DFT results

Bi5I8La3O8 [Cmm2] by r2SCAN+rVV10 -> total magnetic moment per atom 0.00 μB per atom
GaTaF6 [P1] by DFT (r2SCAN) -> calculated bandgap 4.58 eV
Ca2DyTaO6 (calcium dysprosium tantalum oxide) [R3] by DFT (r2SCAN) -> ΔHf -3.47 eV atom⁻¹
CuAlTe2 (copper aluminum telluride) [Pna2_1] by hybrid DFT (HSE06) -> calculated bandgap 2.14 eV [lab value: CuAlTe2 (I-42d): band gap 2.06 eV]
ZrPt intermetallic [P6_3/mmc] by DFT (r2SCAN) -> shear modulus G 40 GPa, Young's modulus E 111 GPa
LiMg4Be6AlH24 [Cm] by DFT (r2SCAN) -> volume per atom 10.4 A^3/atom
Ca2LiS3SeY [Pnma] by a learned potential, on a structure that the potential relaxed and DFT didn't -> volume after relaxation with a machine-learning interatomic potential instead of DFT 22.51 A^3/atom, energy of formation ΔEf from a machine-learned interatomic potential at the geometry optimized with that potential rather than DFT -2.253 eV atom⁻¹, energy relative to competing phases from a machine-learning potential, on a geometry optimized with the potential but not with DFT 25 meV/atom
BFe2O6Rh [Pm] by r2SCAN+U -> calculated minimum direct energy gap 1.14 eV, calculated Eg (with SOC) 1.09 eV
zinc blende CRu by DFT (r2SCAN) -> calculated bandgap 0.81 eV
Hf4TiTa2C6O2 [P-3m1] by DFT (r2SCAN) -> volume per atom 12.2 A^3/atom
Hf5As4 (hafnium arsenide) [P-3m1], (01-14) surface by DFT (r2SCAN) -> surface energy per unit area 1.20 J/m2
TbScFe2Si4 [P21/m], (100) surface, another cut, no spin by DFT (r2SCAN) -> vacuum work function 2.86 eV